Simulation summary

Formula	Space group	Case	Theory	Remark	Highest Γ-point phonon frequency [cm^-1]
W3SiGe5	C2	under +1.8% shear between [001] and [010]	PBEsol	without LO-TO splitting	353